Computed values

HSE06 ΔSCF on r²SCAN geometries predicts that an O atom (neighbours Ga at 1.96 Å (which has 5 O), In at 2.16 Å (5 O), In at 2.19 Å (6 O), In at 2.21 Å (4 O); 2.52 Å from the defect) at an O vacancy holding one H (charge +1; as H on metal; the missing O was bonded to 3 Ga; nearest metals Ga at 1.6 Å, Ga at 2.1 Å, Ga at 2.7 Å, Ga at 2.8 Å and In at 3.3 Å) in melt-quenched amorphous InGaZnO₄ (quench rate 3 K/ps) (remark: not checked against measurements; a learned potential made the glass; includes a lasting rearrangement of the glass; without the cell's charged background, about 0.2 eV higher per unit of positive charge) has a ΔBE(O 1s) relative to the O mean in the defect-free film of 0.02 eV.